| compound | space group | system | theory | remark | formation energy [eV/atom] | experiment |
|---|---|---|---|---|---|---|
| monoclinic TaTi$_5$C$_2$ | Pm, No. 6 | - | DFT (PBEsol) | - | -0.4 | - |
| Cs2UI6 | Fm-3m | - | r2SCAN meta-GGA | - | -1.6 | - |
| monoclinic Ti$_2$CdI$_4$ | C2/m, No. 12 | - | DFT-LDA | doubtful: it includes the strain energy of another functional's geometry | -0.8 | - |
| orthorhombic MgGa$_2$SiN$_4$ | Pmm2, No. 25 | - | RPA@r²SCAN | - | -0.9 | - |
| Sn3SSeTe | C2/m, #12 | C2 order with 57% unlike pairs | r2SCAN meta-GGA | doubtful: the cell's symmetry or starting geometry may have kept it from a lower structure | -0.3 | - |
| monoclinic VNi$_5$ | C2/m, No. 12 | - | PET-OMat-S (machine-learned potential) | - | -0.2 | - |
| MgTaPdAu | P4mm | - | HSE06 hybrid DFT | doubtful: it includes the strain energy of another functional's geometry | -0.4 | - |
| ZrGeO4 | R-3m | - | MACE-MPA-0 (machine-learned potential) | - | -2.3 | - |
| orthorhombic cobalt disilicide | Pnnm, No. 58 | - | DFT-LDA | doubtful: it includes the strain energy of another functional's geometry | -0.3 | CoSi2 (Fm-3m): formation enthalpy = -102.9 kJ/mol |
| monoclinic C$_4$MnNO$_5$ | C2/c, No. 15 | - | rVV10 | - | -0.8 | - |
| Hf4SnS3Se7 | P3m1 | - | DFT-LDA | doubtful: it includes the strain energy of another functional's geometry | -1.2 | - |
| tetragonal Ti$_2$Mo$_5$ | I4/mmm, No. 139 | - | SevenNet-l3i5 (machine-learned potential) | - | -0.2 | - |
| SnSi4CGe4 | I-4m2 | - | SevenNet-l3i5 (machine-learned potential) | - | 0.2 | - |
| trigonal UCu$_2$As$_2$ | P$\bar{3}$m1, No. 164 | - | MACE-MPA-0 (machine-learned potential) | - | -0.3 | - |
| tetragonal Mn$_2$Pt$_{10}$AsP | I4/mmm, No. 139 | spins ferromagnetic | DFT (PBEsol) | - | -0.3 | - |
| hexagonal TiFe$_6$Ge$_4$Si$_2$ | P6/mmm, No. 191 | - | r2SCAN meta-GGA | doubtful: this method may have relaxed the cell to another structure than the given one | -0.1 | - |
| monoclinic Hf$_2$TiVO$_8$ | C2/m, No. 12 | - | DFT (PBEsol) | - | -3.1 | - |
| tetragonal LiAlTiSe$_4$ | I$\bar{4}$, No. 82 | - | optB88-vdW | - | -1.1 | - |
| trigonal InGa$_2$TeSe$_2$ | P3m1, No. 156 | - | SCAN | doubtful: it includes the strain energy of another functional's geometry | -0.5 | - |
| tetragonal AgCuIn$_2$Se$_4$ | I$\bar{4}$2m, No. 121 | - | MACE-MPA-0 (machine-learned potential) | - | -0.4 | - |
| B5PBi2Sb2 | Imm2 | - | MS2 | - | 0.5 | - |
| orthorhombic RuRh | Pmma, No. 51 | - | RPA@PBEsol | doubtful: it includes the strain energy of another functional's geometry | 0.0 | - |
| orthorhombic YAlC | Cmcm, No. 63 | - | DFT (PBEsol) | - | -0.5 | - |
| orthorhombic Mn$_2$Fe$_2$Ni$_3$ | Imm2, No. 44 | - | MACE-MPA-0 (machine-learned potential) | - | 0.0 | - |